First-principles data

crystal  space group  case  observed  method  remark  formation energy [eV per atom]
NbMnRuGa  F-43m  -  -  TM  doubtful: it includes the strain energy of another functional's geometry  -0.35
Sc3AsS  P21/m  -  -  HSE  -  -1.47
InGa$_6$N$_4$As$_3$  R3m  -  -  vdW-DF  doubtful: it includes the strain energy of another functional's geometry  -0.10
MoCo$_2$Ni  I4/mmm  -  -  GGA-PBEsol  -  -0.05
Rh$_3$Cu$_2$Ag$_2$  Cmcm  -  -  PET-OMat-S (machine-learned potential)  -  0.15
B$_5$PN$_2$Sb$_2$  Imm2  -  -  mBEEF  -  0.47
In$_4$AlSb$_5$  Cm  -  -  GGA-PBEsol  -  -0.08
BaAgAuSiTe$_3$Se  P1  -  -  SCAN  doubtful: it includes the strain energy of another functional's geometry  -0.66
Zr3NbAl2C2  P-3m1  P-3m1 order with 0% unlike pairs  -  r²SCAN  -  -0.72
C$_6$H$_4$Se$_4$  P2$_1$/c  -  -  rVV10  -  0.30
Bi$_3$RuFe$_2$O$_9$  C2/m  -  -  BEEF-vdW  doubtful: it includes the strain energy of another functional's geometry  -1.02
VCr$_2$  P2$_1$/m  -  -  LDA  doubtful: it includes the strain energy of another functional's geometry  -0.04
Hf3ZrC3N  Amm2  -  -  LDA  doubtful: it includes the strain energy of another functional's geometry  -1.34
In$_7$GaSb$_8$  P$\bar{4}$m2  -  -  SCAN  doubtful: it includes the strain energy of another functional's geometry  -0.17
C$_{10}$H$_{12}$N$_2$O$_4$  P$\bar{1}$  -  -  r2SCAN+D3(BJ)-ATM  -  -0.42
CoPtNi$_4$Si$_6$  Pmm2  -  -  HSE  doubtful: it includes the strain energy of another functional's geometry  -0.48
PbZn$_2$O$_3$  Immm  -  -  RPA@r2SCAN  doubtful: it includes the strain energy of another functional's geometry  -1.42
Co8Al  I4/mmm  -  -  r²SCAN  doubtful: it includes the strain energy of another functional's geometry  -0.09
HfSnSeTe$_3$  Pm  -  -  GGA-PBEsol  doubtful: it includes the strain energy of another functional's geometry  -0.52
La$_2$BiAs  P4/mmm  -  -  r2SCAN+D4  -  -1.51
PbSnSeTe  P3m1  -  -  SCAN  doubtful: it includes the strain energy of another functional's geometry  -0.24
LaNi  P6$_3$/mmc  -  LaNi (CrB type, Cmcm): formation enthalpy -49.6 kJ/mol  r2SCAN+rVV10  -  -0.23
Cu3Tl2SeS  R3m  -  -  MACE-MPA-0 (machine-learned potential)  -  -0.18
ZrNb$_2$WC$_4$  R3m  -  -  r²SCAN  -  -0.59
TaWO$_5$  C2/c  -  -  r²SCAN  -  -2.56
Pt$_5$Al  Cmmm  -  -  HSE  -  -0.58
Mo$_3$VS$_8$  Pmm2  -  -  LDA  doubtful: it includes the strain energy of another functional's geometry  -1.08
CuGa$_2$PSe$_2$  I$\bar{4}$m2  -  -  r²SCAN  -  -0.55
NaScSSe  R3m  -  -  r²SCAN  -  -1.94
Na$_2$ScInCl$_6$  R3  R3 order with 38% unlike pairs  -  r²SCAN  doubtful: it includes the strain energy of another functional's geometry  -1.98
MoO$_2$  C2/m  -  MoO2 (P21/c): formation enthalpy -585.2 kJ/mol  GGA-PBEsol  -  -1.77
Sn$_2$SSe  -  two-dimensional (2D) nanosheet  -  GGA-PBEsol  -  -0.37